DFT results

r²SCAN+rVV10 gives a free-standing (-111) film of 6 cation layers cut from monoclinic (P21/c) ZrO2 (bare, doped with 2 Y for Zr and 1 O vacancy per 44 Å² cell, dopants in the outermost cation layer) (remark: not checked against measurements) a mean change on doping in the bond vectors of cation layer 1 (counted from the face near the dopants) of 0.44 Å, a mean change on doping in the bond vectors of cation layer 2 (counted from the face near the dopants) of 0.08 Å, a mean change on doping in the bond vectors of cation layer 3 (counted from the face near the dopants) of 0.02 Å, a mean change on doping in the bond vectors of cation layer 4 (counted from the face near the dopants) of 0.01 Å, a mean change on doping in the bond vectors of cation layer 5 (counted from the face near the dopants) of 0.00 Å and a mean change on doping in the bond vectors of cation layer 6 (counted from the face near the dopants) of 0.00 Å. r²SCAN+rVV10 gives free-standing TiO₂ in the rutile structure (P42/mnm, (110) slab, thickness = 6 cation layers) (2×1 cell, bare, doped with 1 Mg for Ti and 1 O vacancy per 38 Å² cell, dopants in the outermost cation layer) (remark: not checked against measurements) a mean change on doping in the bond vectors of cation layer 1 (counted from the face near the dopants) of 0.44 Å, a mean change on doping in the bond vectors of cation layer 2 (counted from the face near the dopants) of 0.15 Å, a mean change on doping in the bond vectors of cation layer 3 (counted from the face near the dopants) of 0.09 Å, a mean change on doping in the bond vectors of cation layer 4 (counted from the face near the dopants) of 0.05 Å, a mean change on doping in the bond vectors of cation layer 5 (counted from the face near the dopants) of 0.02 Å and a mean change on doping in the bond vectors of cation layer 6 (counted from the face near the dopants) of 0.01 Å. r²SCAN+rVV10 predicts that a substrate-free ultrathin film of anatase-type TiO₂ (parent space group I41/amd, (101) orientation, 6 cation layers) (2×1 cell, bare, doped with 1 Hf for Ti per 39 Å² cell, dopants in the middle layers) (remark: not checked against measurements) has a mean change on doping in the bond vectors of cation layer 1 (counted from the surface, mean of both faces) of 0.01 Å, a mean change on doping in the bond vectors of cation layer 2 (counted from the surface, mean of both faces) of 0.01 Å and a mean change on doping in the bond vectors of cation layer 3 (counted from the surface, mean of both faces) of 0.06 Å. r²SCAN+rVV10 gives a substrate-free ZrO₂ film with a thickness of 6 cation layers, cut parallel to the (010) plane of the polar Pca21 crystal (polar axis c, 2×1 cell, bare, doped with 1 Sr for Zr and 1 O vacancy per 54 Å² cell, dopants in the middle layers) (remark: not checked against measurements) a mean change on doping in the bond vectors of cation layer 1 (counted from the surface, mean of both faces) of 0.20 Å, a mean change on doping in the bond vectors of cation layer 2 (counted from the surface, mean of both faces) of 0.42 Å and a mean change on doping in the bond vectors of cation layer 3 (counted from the surface, mean of both faces) of 0.42 Å. r²SCAN+rVV10 gives a vacuum-separated ZrO₂ (101) slab containing 6 cation planes and constructed from the tetragonal structure (space group P42/nmc) (indexed on a 3.6 × 3.6 × 5.2 Å cell, bare, doped with 2 Gd for Zr and 1 O vacancy per 45 Å² cell, dopants in the second cation layer) (remark: not checked against measurements) a mean change on doping in the bond vectors of cation layer 1 (counted from the face near the dopants) of 0.53 Å, a mean change on doping in the bond vectors of cation layer 2 (counted from the face near the dopants) of 0.33 Å, a mean change on doping in the bond vectors of cation layer 3 (counted from the face near the dopants) of 0.12 Å, a mean change on doping in the bond vectors of cation layer 4 (counted from the face near the dopants) of 0.05 Å, a mean change on doping in the bond vectors of cation layer 5 (counted from the face near the dopants) of 0.02 Å and a mean change on doping in the bond vectors of cation layer 6 (counted from the face near the dopants) of 0.01 Å. r²SCAN+rVV10 gives an m-ZrO₂ (001) slab in vacuum (P21/c, 6 cation layers) (2×1 cell, bare, doped with 1 N for O and 1 F for O per 54 Å² cell, dopants in the middle layers) (remark: not checked against measurements) a mean change on doping in the bond vectors of cation layer 1 (counted from the surface, mean of both faces) of 0.01 Å, a mean change on doping in the bond vectors of cation layer 2 (counted from the surface, mean of both faces) of 0.04 Å and a mean change on doping in the bond vectors of cation layer 3 (counted from the surface, mean of both faces) of 0.09 Å. r²SCAN+rVV10 predicts that an m-Hf₀.₅Zr₀.₅O₂ (1̄11) slab in vacuum (P21/c, 6 cation layers) (Hf and Zr in alternate planes, bare, doped with 1 N for O and 1 F for O per 44 Å² cell, dopants in the middle layers) (remark: not checked against measurements) has a mean change on doping in the bond vectors of cation layer 1 (counted from the surface, mean of both faces) of 0.03 Å, a mean change on doping in the bond vectors of cation layer 2 (counted from the surface, mean of both faces) of 0.04 Å and a mean change on doping in the bond vectors of cation layer 3 (counted from the surface, mean of both faces) of 0.07 Å. r²SCAN+rVV10 gives a vacuum-separated HfO₂ (101) slab containing 6 cation planes and constructed from the tetragonal structure (space group P42/nmc) (indexed on a 3.6 × 3.6 × 5.2 Å cell, bare, doped with 1 N for O and 1 F for O per 45 Å² cell, dopants in the middle layers) (remark: not checked against measurements; the doped film is only metastable) a mean change on doping in the bond vectors of cation layer 1 (counted from the surface, mean of both faces) of 0.01 Å, a mean change on doping in the bond vectors of cation layer 2 (counted from the surface, mean of both faces) of 0.04 Å and a mean change on doping in the bond vectors of cation layer 3 (counted from the surface, mean of both faces) of 0.10 Å.